DFT results

a-InGaZnO$_4$ slab with 6.9 surface OH per nm², reaction Ru(EtCp)2 → Ru(EtCp)* + EtCp* (Ru(EtCp)2 = bis(ethylcyclopentadienyl)ruthenium), simulation cell cross-section 1.16 nm² by optB88-vdW//r2SCAN+rVV10 (remark: r2SCAN+rVV10 missed its lab check on barriers; crowded by its periodic images; one patch of a glass that a learned potential made; the saddle covers only part of the step; the slab has a lower form) → transition-state energy relative to the adsorbed state 2.22 eV, E$_{TS}$ − E(separated reactants) 0.80 eV
N at the Σ9 (221)[1-10] symmetric tilt grain boundary in bcc Mo, interstitial, 3.36 solute atoms per nm² by LAK + Landauer transport (remark: the same calculation in r2SCAN missed its lab check on pure metals' clean boundaries; may not be converged) → segregation-induced change in GB specific resistance 0.269 fΩ m², RA 1.21 fΩ m², average reflection probability R 58.2 %, Landauer conductance per unit area 0.4802 ×10¹⁵ S/m²
surface reaction SiCH3* + H* → CH4* + Si* on the Si-terminated Mo3Si(110) surface by RPBE//rev-vdW-DF2 (remark: not checked against measurements) → ΔE of reaction with adsorbates at infinite separation -0.19 eV
AlLu$_2$Ni$_2$ (#71), relaxed using the r2SCAN functional, a the shortest axis and c the longest by PBEsol + Boltzmann transport with a constant relaxation time (remark: the same calculation in r2SCAN missed its lab check on Hall coefficients for a constant mean free path; so anisotropic that a polycrystal's value can lie far from the mean) → ordinary R$_H$ at 295 K (H ∥ a, low-field limit, negative if electron-like) -1.55 ×10⁻¹⁰ m³/C, ordinary Hall coefficient R$_0$ at 295 K in a weak field parallel to b (negative for electron-like carriers) 3.13 ×10⁻¹⁰ m³/C, ordinary weak-field Hall coefficient at 295 K with the field along the c axis (negative for electron-like carriers) 2.33 ×10⁻¹⁰ m³/C, ordinary Hall effect (OHE) coefficient averaged over orientations at 295 K (weak field, negative for electrons) 1.31 ×10⁻¹⁰ m³/C